| compound | case | theory | remark | long-term energy change, relaxed Kr-bearing slab and sputtered species at rest, relative to the intact slab plus the free Kr projectile [eV] |
|---|---|---|---|---|
| bare Si(100), with buckled dimers (p(2×2)) | one impact of a neutral 50 eV Kr atom, incident along the normal, aimed at a point 0.1 Å from the highest Si atom, on a line that passes 0.10 Å from Si at the top and 1.82 Å from Si 1.4 Å below the top, slab at 0 K | r2SCAN | not checked against measurements; the slab is thin for this impact; not converged with the k-mesh; one trajectory, not a mean | 12.81 |